Ti3Nb2Ru5 (P4/mmm) by PBEsol -> bulk elastic modulus 244 GPa
Ta12RhAuSb2 (Pmm2) by SevenNet-l3i5 (machine-learned potential) -> bulk elastic modulus 196 GPa
HfTaSi (Ima2) by PET-OMat-S (machine-learned potential) -> bulk elastic modulus 171 GPa
Zr2NbCN2 (P-3m1) by PET-OMat-S (machine-learned potential) -> bulk elastic modulus 247 GPa
Ba3Ag2Sn2 (C2/m) by MACE-MPA-0 (machine-learned potential) -> bulk elastic modulus 25 GPa
K5LiSbAs (R3m) by BEEF-vdW -> bulk elastic modulus 13 GPa
monoclinic V6C5 (C2/m) by PET-MAD-S 1.6 (machine-learned potential) -> bulk elastic modulus 213 GPa
Mg3CdTa2Pd18 (I4mm) by MACE-MPA-0 (machine-learned potential) -> bulk elastic modulus 141 GPa
NaCdP (F-43m) by PET-MAD-S 1.6 (machine-learned potential) -> bulk elastic modulus 48 GPa
Ti2W2AlC3 (P-6m2) by PET-MAD-S 1.6 (machine-learned potential) -> bulk elastic modulus 210 GPa
RuNbO4 (P-42_1m) by MACE-MPA-0 (machine-learned potential) -> bulk elastic modulus 232 GPa
Ag2AlTe3 (Cc) by PBEsol -> bulk elastic modulus 50 GPa